Simulation summary

According to r2SCAN+rVV10, sodium hexachlorostannate(0001) (space group P-31m, #162) has an E_vac − E_VBM of 8.4 eV.
According to r2SCAN+rVV10, Cs3LuAs2(100) (space group Ibam, #72) has an E_vac − E_VBM of 1.6 eV.